Computed values

r²SCAN run on GaRh₂Mg₃ (Fd3̄m, #227) finished: states at the Fermi level = 0.34 per eV per atom
r²SCAN+rVV10 run on K2Pd2NpSe4 (C2/m) finished: states at the Fermi level = 0.57 per eV per atom
r²SCAN run on SnGa₂Y₅ (I4/mcm, #140) finished: states at the Fermi level = 0.62 per eV per atom
r²SCAN run on NiCoSi (Pnma, #62) finished: states at the Fermi level = 0.59 per eV per atom
r²SCAN+rVV10 run on Ti₃SbTe₃ (P6₃/m, #176) finished: states at the Fermi level = 0.39 per eV per atom
r²SCAN run on Ga₂Mg₂Ca (I4/mmm, #139) finished: states at the Fermi level = 0.47 per eV per atom
r²SCAN run on In₃ZnPt₄Ba₂ (P4̄m2, #115) finished: states at the Fermi level = 0.49 per eV per atom
r²SCAN run on UCs₂Te₃O₁₂ (R3̄m, #166) finished: states at the Fermi level = 0.087 per eV per atom